Simulation summary

With r²SCAN+rVV10, we obtain for glassy S₅₇Ag₂₀Ge₁₂Si₁₁ (remark: a learned potential made the glass; this method failed its lab check; its conductivities tend to be low) a Allen-Feldman thermal conductivity (600 K) of 0.232 W/(m K).

Calculations on amorphous Zn78Ga22 oxide with r²SCAN+rVV10 (remark: a learned potential made the glass; this method failed its lab check; its conductivities tend to be low) yield a Allen-Feldman thermal conductivity (600 K) of 0.836 W/(m K).

Calculations on glassy C₁₇N₁₈Si₆₅ (density 2.502 g/cm³) with r²SCAN+rVV10 (remark: a learned potential made the glass; this method failed its lab check; its conductivities tend to be low) yield a Allen-Feldman thermal conductivity (600 K) of 0.981 W/(m K).

Calculations on glassy Si₀.₈₇Mg₀.₁₃O₀.₈₈N₀.₆₆ with r²SCAN+rVV10 (remark: a learned potential made the glass; this method failed its lab check; its conductivities tend to be low) yield a Allen-Feldman thermal conductivity (100 K) of 0.460 W/(m K), a Allen-Feldman thermal conductivity (150 K) of 0.705 W/(m K), a Allen-Feldman thermal conductivity (200 K) of 0.886 W/(m K), a Allen-Feldman thermal conductivity (250 K) of 1.02 W/(m K), a Allen-Feldman thermal conductivity (400 K) of 1.26 W/(m K) and a Allen-Feldman thermal conductivity (500 K) of 1.34 W/(m K).

With r²SCAN+rVV10, we obtain for glassy TiO₂-Nb₂O₅-Bi₂O₃-TeO₂ (molar ratio 44.2:6.1:4.4:45.3) (remark: a learned potential made the glass; this method failed its lab check; its conductivities tend to be low) a Allen-Feldman thermal conductivity (600 K) of 0.789 W/(m K).

With r²SCAN+rVV10, we obtain for glassy HfO₂-TiO₂-MgO (molar ratio 57:23:20) (remark: a learned potential made the glass; this method failed its lab check; its conductivities tend to be low) a Allen-Feldman thermal conductivity (100 K) of 0.397 W/(m K), a Allen-Feldman thermal conductivity (150 K) of 0.569 W/(m K), a Allen-Feldman thermal conductivity (200 K) of 0.701 W/(m K), a Allen-Feldman thermal conductivity (250 K) of 0.799 W/(m K), a Allen-Feldman thermal conductivity (400 K) of 0.958 W/(m K) and a Allen-Feldman thermal conductivity (500 K) of 1.01 W/(m K).

With r²SCAN+rVV10, we obtain for amorphous In38Zn34Hf28 oxide (remark: a learned potential made the glass; this method failed its lab check; its conductivities tend to be low) a Allen-Feldman thermal conductivity (600 K) of 0.912 W/(m K).

Calculations on glassy Se₅₁Ge₃₃Te₁₆ with r²SCAN+rVV10 (remark: a learned potential made the glass; this method failed its lab check; its conductivities tend to be low) yield a Allen-Feldman thermal conductivity (600 K) of 0.148 W/(m K).

With r²SCAN+rVV10, we obtain for glassy C₀.₇₂H₀.₂₈ (density 2.044 g/cm³) (remark: a learned potential made the glass; this method failed its lab check; its conductivities tend to be low) a Allen-Feldman thermal conductivity (100 K) of 0.378 W/(m K), a Allen-Feldman thermal conductivity (150 K) of 0.640 W/(m K), a Allen-Feldman thermal conductivity (200 K) of 0.886 W/(m K), a Allen-Feldman thermal conductivity (250 K) of 1.10 W/(m K), a Allen-Feldman thermal conductivity (400 K) of 1.57 W/(m K) and a Allen-Feldman thermal conductivity (500 K) of 1.76 W/(m K).

Calculations on glassy HfO₂-ZrO₂-Al₂O₃-TiO₂ (molar ratio 54.8:26.9:7.5:10.8) with r²SCAN+rVV10 (remark: a learned potential made the glass; this method failed its lab check; its conductivities tend to be low) yield a Allen-Feldman thermal conductivity (600 K) of 1.09 W/(m K).

With r²SCAN+rVV10, we obtain for glassy Se₄₃Ge₃₈As₁₉ (remark: a learned potential made the glass; this method failed its lab check; its conductivities tend to be low) a Allen-Feldman thermal conductivity (100 K) of 0.163 W/(m K), a Allen-Feldman thermal conductivity (150 K) of 0.175 W/(m K), a Allen-Feldman thermal conductivity (200 K) of 0.180 W/(m K), a Allen-Feldman thermal conductivity (250 K) of 0.183 W/(m K), a Allen-Feldman thermal conductivity (400 K) of 0.186 W/(m K) and a Allen-Feldman thermal conductivity (500 K) of 0.186 W/(m K).

Calculations on glassy Se₆₀As₂₅Te₁₅ with r²SCAN+rVV10 (remark: a learned potential made the glass; this method failed its lab check; its conductivities tend to be low) yield a Allen-Feldman thermal conductivity (600 K) of 0.145 W/(m K).

Calculations on glassy Te₆₆Sb₁₄Ge₁₂Ga₈ with r²SCAN+rVV10 (remark: a learned potential made the glass; this method failed its lab check; its conductivities tend to be low) yield a Allen-Feldman thermal conductivity (100 K) of 0.136 W/(m K), a Allen-Feldman thermal conductivity (150 K) of 0.141 W/(m K), a Allen-Feldman thermal conductivity (200 K) of 0.143 W/(m K), a Allen-Feldman thermal conductivity (250 K) of 0.144 W/(m K), a Allen-Feldman thermal conductivity (400 K) of 0.145 W/(m K) and a Allen-Feldman thermal conductivity (500 K) of 0.145 W/(m K).

Calculations on glassy S₅₈Si₂₆Ag₁₆ with r²SCAN+rVV10 (remark: a learned potential made the glass; this method failed its lab check; its conductivities tend to be low) yield a Allen-Feldman thermal conductivity (600 K) of 0.300 W/(m K).

With r²SCAN+rVV10, we obtain for glassy ZrO₂-La₂O₃-HfO₂ (molar ratio 66.3:14.3:19.4) (remark: a learned potential made the glass; this method failed its lab check; its conductivities tend to be low) a Allen-Feldman thermal conductivity (100 K) of 0.439 W/(m K), a Allen-Feldman thermal conductivity (150 K) of 0.605 W/(m K), a Allen-Feldman thermal conductivity (200 K) of 0.722 W/(m K), a Allen-Feldman thermal conductivity (250 K) of 0.803 W/(m K), a Allen-Feldman thermal conductivity (400 K) of 0.927 W/(m K) and a Allen-Feldman thermal conductivity (500 K) of 0.963 W/(m K).

Calculations on glassy TiO₂-doped SiO₂ (9 mol% TiO₂) with r²SCAN+rVV10 (remark: a learned potential made the glass; this method failed its lab check; its conductivities tend to be low) yield a Allen-Feldman thermal conductivity (100 K) of 0.466 W/(m K), a Allen-Feldman thermal conductivity (150 K) of 0.644 W/(m K), a Allen-Feldman thermal conductivity (200 K) of 0.768 W/(m K), a Allen-Feldman thermal conductivity (250 K) of 0.858 W/(m K), a Allen-Feldman thermal conductivity (400 K) of 1.02 W/(m K) and a Allen-Feldman thermal conductivity (500 K) of 1.08 W/(m K).

With r²SCAN+rVV10, we obtain for amorphous As34S34Se32 (remark: a learned potential made the glass; this method failed its lab check; its conductivities tend to be low) a Allen-Feldman thermal conductivity (100 K) of 0.138 W/(m K), a Allen-Feldman thermal conductivity (150 K) of 0.147 W/(m K), a Allen-Feldman thermal conductivity (200 K) of 0.151 W/(m K), a Allen-Feldman thermal conductivity (250 K) of 0.154 W/(m K), a Allen-Feldman thermal conductivity (400 K) of 0.156 W/(m K) and a Allen-Feldman thermal conductivity (500 K) of 0.157 W/(m K).

With r²SCAN+rVV10, we obtain for glassy HfO₂-TiO₂-SrO (molar ratio 75:16:9) (remark: a learned potential made the glass; this method failed its lab check; its conductivities tend to be low) a Allen-Feldman thermal conductivity (600 K) of 0.955 W/(m K).

Calculations on glassy MgO-Al₂O₃-B₂O₃-SiO₂ (molar ratio 57.9:22.4:9.2:10.5) with r²SCAN+rVV10 (remark: a learned potential made the glass; this method failed its lab check; its conductivities tend to be low) yield a Allen-Feldman thermal conductivity (600 K) of 1.48 W/(m K).

Calculations on amorphous Ge38Sb26Se36 with r²SCAN+rVV10 (remark: a learned potential made the glass; this method failed its lab check; its conductivities tend to be low) yield a Allen-Feldman thermal conductivity (600 K) of 0.183 W/(m K).

Calculations on glassy Si₀.₈₁Ca₀.₁₉O₀.₉₄N₀.₅₈ with r²SCAN+rVV10 (remark: a learned potential made the glass; the cells have voids; this method failed its lab check; its conductivities tend to be low) yield a Allen-Feldman thermal conductivity (100 K) of 0.430 W/(m K), a Allen-Feldman thermal conductivity (150 K) of 0.633 W/(m K), a Allen-Feldman thermal conductivity (200 K) of 0.779 W/(m K), a Allen-Feldman thermal conductivity (250 K) of 0.886 W/(m K), a Allen-Feldman thermal conductivity (400 K) of 1.07 W/(m K) and a Allen-Feldman thermal conductivity (500 K) of 1.14 W/(m K).

With r²SCAN+rVV10, we obtain for glassy TiO₂-doped ZrO₂ (21 mol% TiO₂) (remark: a learned potential made the glass; this method failed its lab check; its conductivities tend to be low) a Allen-Feldman thermal conductivity (100 K) of 0.501 W/(m K), a Allen-Feldman thermal conductivity (150 K) of 0.730 W/(m K), a Allen-Feldman thermal conductivity (200 K) of 0.894 W/(m K), a Allen-Feldman thermal conductivity (250 K) of 1.01 W/(m K), a Allen-Feldman thermal conductivity (400 K) of 1.19 W/(m K) and a Allen-Feldman thermal conductivity (500 K) of 1.24 W/(m K).

With r²SCAN+rVV10, we obtain for glassy Y₂O₃-ZrO₂-SiO₂ (molar ratio 61.3:27.4:11.3) (remark: a learned potential made the glass; this method failed its lab check; its conductivities tend to be low) a Allen-Feldman thermal conductivity (600 K) of 1.03 W/(m K).

With r²SCAN+rVV10, we obtain for amorphous Si76Al24 oxynitride with 5% N (remark: a learned potential made the glass; this method failed its lab check; its conductivities tend to be low) a Allen-Feldman thermal conductivity (600 K) of 1.15 W/(m K).